Relaxed structures from a DFT study of Cd on Si's site at the Frank partial of interstitial type in Si (Fd-3m)

They can include metastable forms and reference structures, such as a clean host or a free molecule. Learned potentials proposed many of the starting structures, and made any amorphous part.

The defect in the dipole's cell (CdSi623, charge -2), relaxed in r2SCAN:
624
Lattice="20.0514 -20.3168 -0.0005 20.2121 20.3168 -0.0013 0 0 15.3992" pbc="T T T"
Si 25.355 -12.398 0.018
Si 18.646 -9.762 0.02
Si 14.123 -9.148 0.009
Si 20.893 -9.018 0.035
Si 14.139 -6.76 0.044
Si 27.977 3.009 0.045
Si 25.573 6.797 0.03
Si 18.801 9.019 0.033
Si 25.582 9.187 -0.002
Si 21.05 9.77 0.012
Si 14.333 12.397 0.021
Si 25.372 -10.056 0.05
Si 27.657 -9.526 0.09
Si 27.654 -7.146 0.098
Si 20.921 -6.671 0.069
Si 29.919 -6.567 0.112
Si 23.196 -5.99 0.082
Si 16.374 -5.893 0.064
Si 23.253 -3.621 0.111
Si 16.39 -3.515 0.111
Si 25.526 -2.908 0.123
Si 11.801 -2.81 0.119
Si 18.67 -2.737 0.114
Si 25.607 -0.517 0.137
Si 21.056 2.746 0.106
Si 23.338 3.526 0.09
Si 16.459 3.601 0.127
Si 23.341 5.91 0.051
Si 16.501 5.977 0.089
Si 9.778 6.556 0.124
Si 18.781 6.667 0.067
Si 12.044 7.134 0.11
Si 12.04 9.514 0.091
Si 14.323 10.052 0.053
Si 29.929 -4.174 0.152
Si 18.725 -0.365 0.175
Si 21.003 0.372 0.164
Si 14.171 2.891 0.158
Si 9.757 4.16 0.172
Cd 28.018 0.407 0.324
Si 14.178 0.471 0.271
Si 11.916 -0.295 0.423
Si 8.293 -1.337 1.478
Si 6.005 -1.135 1.607
Si 31.394 1.381 1.565
Si 33.707 -1.107 1.695
Si 5.944 1.126 1.665
Si 33.674 1.16 1.669
Si 22.078 18.351 1.747
Si 19.743 -19.147 1.779
Si 6.384 -4.763 1.846
Si 8.503 -3.632 1.843
Si 35.819 -1.941 1.759
Si 3.832 1.954 1.754
Si 37.811 1.98 1.775
Si 31.189 3.687 1.849
Si 22.125 16.009 1.842
Si 19.93 19.158 1.772
Si 24.114 -16.064 1.877
Si 17.556 -15.994 1.857
Si 19.751 -15.205 1.869
Si 26.441 -13.256 1.942
Si 13.084 -13.191 1.882
Si 19.752 -12.874 1.905
Si 15.266 -12.222 1.9
Si 21.987 -12.148 1.922
Si 15.275 -9.865 1.932
Si 10.809 -9.56 1.901
Si 17.503 -9.014 1.948
Si 10.858 -7.185 1.893
Si 33.321 -4.73 1.907
Si 35.616 -4.245 1.879
Si 6.359 4.736 1.9
Si 33.307 4.8 1.862
Si 28.841 7.241 1.9
Si 22.2 9.03 1.94
Si 28.886 9.611 1.902
Si 24.426 9.895 1.921
Si 17.703 12.154 1.92
Si 24.43 12.252 1.887
Si 19.937 12.884 1.899
Si 26.614 13.228 1.869
Si 13.249 13.259 1.945
Si 19.93 15.216 1.862
Si 28.741 -10.446 2.019
Si 22.011 -9.813 1.957
Si 24.286 -9.187 1.977
Si 31.001 -7.507 2.024
Si 24.313 -6.825 2.005
Si 17.525 -6.652 1.985
Si 26.593 -6.202 2.025
Si 12.979 -6.024 1.973
Si 19.787 -5.88 1.997
Si 26.638 -3.796 2.048
Si 12.971 -3.59 2.034
Si 19.83 -3.515 2.032
Si 22.121 -2.787 2.036
Si 15.233 -2.735 2.043
Si 24.522 2.737 2
Si 19.899 3.525 2.027
Si 26.77 3.653 1.981
Si 19.926 5.89 1.993
Si 26.719 6.072 1.975
Si 13.112 6.2 2.038
Si 22.189 6.667 1.972
Si 15.392 6.823 2.011
Si 8.694 7.492 2.034
Si 15.411 9.186 1.979
Si 17.686 9.817 1.955
Si 10.958 10.434 2.019
Si 22.187 -0.406 2.077
Si 24.484 0.324 2.057
Si 17.578 0.42 2.105
Si 17.608 2.796 2.052
Si 10.793 3.153 2.131
Si 13.074 3.794 2.074
Si 28.93 -3.197 2.154
Si 15.311 -0.341 2.167
Si 10.875 0.716 2.424
Si 28.945 -0.802 2.458
Si 8.822 -0.067 3.34
Si 30.898 0.065 3.429
Si 5.027 -1.924 3.555
Si 32.571 -1.581 3.647
Si 7.147 1.595 3.583
Si 34.646 1.94 3.616
Si 20.747 -18.346 3.711
Si 2.871 -1.158 3.663
Si 36.82 -1.144 3.69
Si 2.834 1.155 3.683
Si 36.799 1.171 3.689
Si 18.909 18.356 3.699
Si 20.826 -16.003 3.789
Si 23.043 -15.266 3.805
Si 16.461 -15.227 3.787
Si 23.077 -12.953 3.844
Si 16.429 -12.904 3.821
Si 18.642 -12.099 3.834
Si 11.955 -10.225 3.826
Si 9.707 -6.533 3.808
Si 5.178 -4.213 3.761
Si 9.727 -4.145 3.792
Si 32.248 -3.871 3.834
Si 7.444 3.879 3.821
Si 29.967 4.178 3.795
Si 34.505 4.235 3.778
Si 29.988 6.567 3.812
Si 32.12 7.729 3.808
Si 27.74 10.263 3.826
Si 21.05 12.112 3.826
Si 27.783 12.624 3.802
Si 23.261 12.924 3.809
Si 16.611 12.958 3.843
Si 23.221 15.245 3.772
Si 16.636 15.273 3.806
Si 18.852 16.012 3.783
Si 25.357 -12.398 3.868
Si 25.373 -10.055 3.9
Si 18.65 -9.758 3.87
Si 27.658 -9.525 3.94
Si 14.115 -9.159 3.859
Si 20.898 -9.011 3.885
Si 27.66 -7.144 3.949
Si 14.137 -6.767 3.894
Si 20.928 -6.66 3.918
Si 23.207 -5.972 3.932
Si 16.371 -5.896 3.913
Si 21.061 2.745 3.949
Si 27.911 2.816 3.924
Si 23.348 3.517 3.922
Si 23.342 5.904 3.898
Si 16.501 5.976 3.938
Si 18.781 6.666 3.915
Si 25.565 6.809 3.889
Si 18.801 9.018 3.882
Si 25.578 9.196 3.856
Si 12.041 9.514 3.941
Si 21.049 9.77 3.861
Si 14.323 10.053 3.903
Si 14.333 12.397 3.87
Si 29.934 -6.593 3.978
Si 29.943 -4.212 4.024
Si 23.259 -3.596 3.962
Si 16.39 -3.516 3.959
Si 25.546 -2.887 3.979
Si 11.801 -2.81 3.969
Si 18.67 -2.738 3.96
Si 18.731 -0.366 4.013
Si 21.013 0.371 3.99
Si 14.172 2.89 4.006
Si 16.46 3.6 3.975
Si 9.758 4.16 4.022
Si 9.778 6.556 3.973
Si 12.044 7.134 3.959
Si 25.564 -0.465 4.056
Si 14.178 0.47 4.119
Si 27.842 0.267 4.231
Si 11.916 -0.296 4.272
Si 8.293 -1.336 5.328
Si 31.387 1.337 5.407
Si 6.005 -1.134 5.457
Si 5.947 1.126 5.516
Si 33.673 1.15 5.527
Si 19.725 -19.147 5.633
Si 35.849 -1.947 5.632
Si 33.746 -1.112 5.582
Si 3.837 1.953 5.606
Si 37.787 1.976 5.631
Si 22.071 18.353 5.596
Si 19.921 19.158 5.623
Si 24.115 -16.064 5.727
Si 17.553 -15.997 5.707
Si 19.748 -15.207 5.718
Si 13.076 -13.207 5.73
Si 15.259 -12.231 5.749
Si 10.808 -9.567 5.748
Si 10.859 -7.19 5.741
Si 6.383 -4.76 5.697
Si 35.621 -4.248 5.733
Si 8.502 -3.63 5.694
Si 31.183 3.646 5.7
Si 33.299 4.782 5.711
Si 28.843 7.214 5.747
Si 28.891 9.594 5.745
Si 24.427 12.256 5.74
Si 19.936 12.885 5.748
Si 26.611 13.232 5.721
Si 19.929 15.217 5.712
Si 22.122 16.012 5.69
Si 26.442 -13.257 5.792
Si 19.751 -12.875 5.755
Si 21.986 -12.148 5.771
Si 15.271 -9.873 5.78
Si 22.011 -9.812 5.807
Si 24.286 -9.186 5.826
Si 17.5 -9.019 5.797
Si 17.521 -6.657 5.833
Si 12.979 -6.026 5.821
Si 19.783 -5.884 5.846
Si 33.326 -4.734 5.758
Si 26.745 3.596 5.848
Si 6.36 4.735 5.75
Si 19.924 5.889 5.841
Si 26.725 6.04 5.806
Si 22.187 6.663 5.819
Si 22.198 9.028 5.788
Si 15.412 9.186 5.828
Si 17.686 9.817 5.805
Si 24.421 9.9 5.774
Si 17.703 12.154 5.77
Si 13.253 13.255 5.798
Si 28.742 -10.449 5.868
Si 31.006 -7.521 5.885
Si 24.312 -6.822 5.854
Si 26.593 -6.205 5.875
Si 26.63 -3.795 5.902
Si 12.972 -3.591 5.882
Si 19.82 -3.52 5.881
Si 22.108 -2.792 5.888
Si 15.233 -2.735 5.891
Si 22.136 -0.415 5.928
Si 17.581 0.419 5.947
Si 24.484 2.74 5.865
Si 17.608 2.796 5.899
Si 19.899 3.524 5.872
Si 13.075 3.792 5.922
Si 13.113 6.197 5.885
Si 15.392 6.822 5.86
Si 8.695 7.49 5.883
Si 10.961 10.423 5.874
Si 28.909 -3.155 5.96
Si 15.313 -0.34 6.012
Si 24.404 0.341 5.953
Si 10.794 3.152 5.981
Si 28.822 -0.708 6.257
Si 10.876 0.716 6.273
Si 8.825 -0.067 7.189
Si 30.831 0.078 7.284
Si 5.023 -1.921 7.405
Si 7.15 1.594 7.433
Si 32.517 -1.581 7.484
Si 2.865 -1.158 7.514
Si 2.832 1.154 7.531
Si 36.769 1.17 7.55
Si 34.604 1.932 7.494
Si 20.745 -18.346 7.558
Si 20.826 -16.004 7.638
Si 16.456 -15.232 7.637
Si 5.176 -4.209 7.611
Si 9.729 -4.147 7.639
Si 36.832 -1.143 7.56
Si 34.498 4.23 7.631
Si 27.786 12.619 7.646
Si 23.218 15.251 7.621
Si 18.853 16.012 7.636
Si 18.918 18.356 7.56
Si 23.043 -15.267 7.654
Si 23.076 -12.954 7.693
Si 16.425 -12.908 7.67
Si 25.356 -12.398 7.717
Si 18.638 -12.102 7.683
Si 11.954 -10.231 7.672
Si 25.372 -10.056 7.749
Si 18.647 -9.761 7.718
Si 14.113 -9.162 7.707
Si 20.895 -9.014 7.734
Si 14.135 -6.77 7.742
Si 9.708 -6.535 7.654
Si 32.242 -3.875 7.68
Si 7.444 3.878 7.671
Si 29.968 4.154 7.652
Si 23.336 5.907 7.748
Si 29.988 6.546 7.663
Si 25.569 6.787 7.726
Si 32.116 7.722 7.656
Si 18.799 9.018 7.732
Si 25.583 9.182 7.695
Si 21.047 9.769 7.71
Si 27.741 10.255 7.666
Si 21.047 12.112 7.676
Si 14.337 12.395 7.721
Si 23.256 12.932 7.657
Si 16.614 12.957 7.695
Si 16.638 15.272 7.66
Si 27.658 -9.529 7.788
Si 27.653 -7.149 7.798
Si 20.923 -6.663 7.767
Si 29.919 -6.571 7.812
Si 23.202 -5.976 7.782
Si 16.37 -5.898 7.762
Si 23.246 -3.6 7.813
Si 16.387 -3.518 7.808
Si 25.531 -2.892 7.834
Si 11.801 -2.81 7.817
Si 18.665 -2.74 7.81
Si 20.989 0.372 7.849
Si 21.047 2.746 7.803
Si 27.891 2.814 7.796
Si 23.326 3.524 7.787
Si 16.46 3.6 7.824
Si 16.5 5.976 7.787
Si 9.779 6.553 7.823
Si 18.779 6.666 7.764
Si 12.047 7.125 7.809
Si 12.045 9.501 7.79
Si 14.325 10.05 7.753
Si 29.928 -4.173 7.854
Si 25.501 -0.466 7.918
Si 18.715 -0.368 7.865
Si 14.172 2.89 7.856
Si 9.758 4.159 7.871
Si 14.179 0.47 7.966
Si 11.917 -0.296 8.12
Si 27.749 0.289 8.078
Si 8.295 -1.337 9.176
Si 6.007 -1.134 9.305
Si 33.694 -1.11 9.426
Si 5.949 1.126 9.364
Si 33.582 1.152 9.395
Si 31.274 1.294 9.35
Si 19.726 -19.148 9.479
Si 6.384 -4.761 9.543
Si 8.504 -3.631 9.541
Si 35.809 -1.938 9.478
Si 3.838 1.953 9.452
Si 37.788 1.975 9.476
Si 22.123 16.011 9.544
Si 22.073 18.353 9.453
Si 19.924 19.158 9.483
Si 24.114 -16.065 9.576
Si 17.553 -15.998 9.556
Si 19.748 -15.208 9.567
Si 26.441 -13.258 9.641
Si 13.076 -13.205 9.578
Si 19.749 -12.877 9.603
Si 15.258 -12.229 9.597
Si 21.983 -12.152 9.62
Si 15.272 -9.871 9.628
Si 10.807 -9.568 9.594
Si 17.5 -9.018 9.646
Si 10.857 -7.19 9.588
Si 33.321 -4.734 9.61
Si 35.614 -4.244 9.581
Si 31.188 3.625 9.557
Si 6.359 4.734 9.599
Si 33.292 4.786 9.558
Si 28.84 7.215 9.591
Si 22.197 9.03 9.637
Si 28.887 9.594 9.589
Si 24.42 9.903 9.609
Si 17.703 12.153 9.623
Si 24.427 12.258 9.58
Si 19.937 12.884 9.599
Si 26.612 13.232 9.564
Si 13.251 13.255 9.644
Si 19.93 15.216 9.564
Si 28.74 -10.452 9.717
Si 22.006 -9.817 9.656
Si 24.28 -9.194 9.676
Si 31.005 -7.528 9.71
Si 24.302 -6.833 9.704
Si 17.52 -6.657 9.683
Si 26.58 -6.22 9.723
Si 12.978 -6.028 9.669
Si 19.782 -5.885 9.696
Si 12.97 -3.592 9.731
Si 19.816 -3.521 9.732
Si 22.103 -2.793 9.743
Si 15.231 -2.736 9.741
Si 24.473 2.744 9.723
Si 19.894 3.525 9.728
Si 26.733 3.61 9.712
Si 19.921 5.89 9.691
Si 26.717 6.05 9.657
Si 13.113 6.197 9.738
Si 22.184 6.666 9.671
Si 15.393 6.821 9.711
Si 8.694 7.488 9.732
Si 15.412 9.185 9.68
Si 17.687 9.816 9.656
Si 10.96 10.419 9.71
Si 26.614 -3.815 9.751
Si 28.885 -3.177 9.807
Si 22.114 -0.414 9.784
Si 24.372 0.345 9.818
Si 17.573 0.419 9.8
Si 17.604 2.796 9.751
Si 10.794 3.152 9.831
Si 13.076 3.792 9.774
Si 15.307 -0.341 9.863
Si 28.767 -0.728 10.043
Si 10.877 0.716 10.123
Si 8.825 -0.068 11.038
Si 5.031 -1.925 11.254
Si 30.726 -0.019 11.295
Si 7.15 1.594 11.283
Si 34.602 1.937 11.324
Si 20.75 -18.346 11.402
Si 32.502 -1.58 11.351
Si 2.876 -1.158 11.363
Si 36.803 -1.144 11.409
Si 2.837 1.154 11.378
Si 36.764 1.172 11.388
Si 18.896 18.358 11.409
Si 20.825 -16.004 11.488
Si 23.042 -15.269 11.504
Si 16.459 -15.229 11.483
Si 23.073 -12.956 11.543
Si 16.427 -12.905 11.517
Si 18.639 -12.102 11.531
Si 11.955 -10.224 11.52
Si 9.708 -6.533 11.502
Si 5.179 -4.213 11.46
Si 9.728 -4.145 11.489
Si 32.238 -3.879 11.532
Si 7.444 3.879 11.521
Si 29.978 4.175 11.501
Si 34.502 4.236 11.473
Si 29.99 6.565 11.508
Si 32.122 7.731 11.504
Si 25.574 9.204 11.535
Si 27.74 10.263 11.511
Si 21.05 12.111 11.526
Si 27.785 12.625 11.492
Si 23.262 12.923 11.507
Si 16.61 12.96 11.544
Si 23.222 15.245 11.471
Si 16.634 15.276 11.509
Si 18.85 16.013 11.485
Si 25.353 -12.403 11.566
Si 25.368 -10.062 11.599
Si 18.647 -9.761 11.568
Si 27.653 -9.536 11.638
Si 14.115 -9.159 11.556
Si 20.895 -9.015 11.584
Si 27.65 -7.16 11.644
Si 14.135 -6.768 11.591
Si 20.922 -6.665 11.618
Si 29.924 -6.613 11.639
Si 23.199 -5.98 11.633
Si 16.37 -5.898 11.612
Si 23.334 5.912 11.599
Si 16.501 5.976 11.639
Si 18.781 6.666 11.616
Si 25.555 6.821 11.564
Si 18.801 9.017 11.583
Si 12.04 9.514 11.64
Si 21.05 9.77 11.561
Si 14.323 10.052 11.603
Si 14.332 12.397 11.572
Si 29.931 -4.241 11.672
Si 23.244 -3.604 11.665
Si 16.386 -3.518 11.659
Si 25.528 -2.9 11.685
Si 11.802 -2.81 11.667
Si 18.664 -2.74 11.663
Si 18.709 -0.367 11.717
Si 20.979 0.373 11.707
Si 21.048 2.747 11.657
Si 27.891 2.835 11.651
Si 14.171 2.889 11.708
Si 23.331 3.526 11.65
Si 16.459 3.6 11.676
Si 9.758 4.16 11.721
Si 9.778 6.555 11.674
Si 12.044 7.134 11.659
Si 25.468 -0.475 11.769
Si 14.179 0.47 11.82
Si 27.703 0.289 11.887
Si 11.917 -0.296 11.972
Si 8.297 -1.337 13.027
Si 6.009 -1.135 13.156
Si 5.948 1.125 13.213
Si 31.371 1.418 13.167
Si 19.732 -19.147 13.321
Si 35.791 -1.934 13.339
Si 33.673 -1.1 13.296
Si 29.263 -0.87 13.319
Si 33.648 1.165 13.254
Si 3.838 1.954 13.302
Si 37.796 1.978 13.312
Si 22.077 18.351 13.294
Si 19.929 19.158 13.32
Si 24.114 -16.064 13.426
Si 17.552 -15.996 13.404
Si 19.747 -15.207 13.417
Si 13.091 -13.178 13.428
Si 15.27 -12.216 13.447
Si 10.809 -9.561 13.443
Si 10.856 -7.185 13.438
Si 6.385 -4.763 13.394
Si 35.612 -4.241 13.431
Si 8.504 -3.632 13.392
Si 31.21 3.723 13.423
Si 6.359 4.736 13.45
Si 33.321 4.82 13.406
Si 28.841 7.237 13.436
Si 28.885 9.609 13.436
Si 24.43 12.252 13.436
Si 19.937 12.884 13.448
Si 26.615 13.228 13.417
Si 19.93 15.216 13.411
Si 22.125 16.009 13.391
Si 26.441 -13.257 13.491
Si 19.748 -12.876 13.453
Si 21.983 -12.152 13.47
Si 15.277 -9.861 13.479
Si 22.006 -9.818 13.506
Si 24.281 -9.195 13.525
Si 17.504 -9.013 13.496
Si 17.523 -6.653 13.533
Si 12.979 -6.026 13.52
Si 19.784 -5.883 13.547
Si 33.319 -4.734 13.459
Si 19.924 5.89 13.544
Si 26.708 6.089 13.479
Si 22.187 6.668 13.524
Si 22.199 9.031 13.489
Si 15.411 9.187 13.529
Si 17.687 9.817 13.505
Si 24.425 9.896 13.469
Si 17.703 12.154 13.47
Si 13.247 13.256 13.497
Si 28.74 -10.449 13.569
Si 30.998 -7.51 13.574
Si 24.305 -6.836 13.554
Si 26.585 -6.219 13.569
Si 26.625 -3.82 13.601
Si 12.971 -3.591 13.582
Si 19.821 -3.519 13.583
Si 28.916 -3.24 13.598
Si 22.107 -2.792 13.595
Si 15.232 -2.735 13.592
Si 22.121 -0.41 13.632
Si 24.498 2.743 13.576
Si 17.606 2.796 13.603
Si 19.896 3.525 13.581
Si 26.743 3.68 13.551
Si 13.074 3.794 13.623
Si 13.112 6.2 13.587
Si 15.392 6.823 13.561
Si 8.694 7.49 13.583
Si 10.957 10.432 13.569
Si 15.311 -0.341 13.717
Si 24.379 0.332 13.689
Si 17.579 0.419 13.658
Si 10.794 3.153 13.681
Si 10.876 0.717 13.974
Si 8.824 -0.068 14.89
Si 30.718 0.12 14.999
Si 5.028 -1.925 15.103
Si 7.148 1.594 15.134
Si 32.432 -1.559 15.201
Si 2.871 -1.159 15.21
Si 36.834 -1.141 15.243
Si 2.834 1.154 15.227
Si 36.812 1.174 15.24
Si 34.664 1.949 15.172
Si 18.918 18.355 15.25
Si 20.747 -18.345 15.25
Si 20.825 -16.003 15.337
Si 16.462 -15.225 15.336
Si 5.179 -4.213 15.31
Si 9.728 -4.146 15.34
Si 34.507 4.243 15.328
Si 29.991 4.294 15.347
Si 27.786 12.621 15.347
Si 23.222 15.245 15.321
Si 18.852 16.012 15.333
Si 23.043 -15.267 15.354
Si 23.075 -12.954 15.393
Si 16.429 -12.903 15.37
Si 18.64 -12.101 15.383
Si 11.963 -10.201 15.374
Si 9.709 -6.534 15.355
Si 32.237 -3.868 15.379
Si 7.444 3.879 15.371
Si 30.012 6.64 15.363
Si 32.141 7.765 15.356
Si 27.743 10.258 15.369
Si 21.05 12.112 15.376
Si 23.262 12.924 15.358
Si 16.612 12.959 15.392
Si 16.635 15.274 15.356
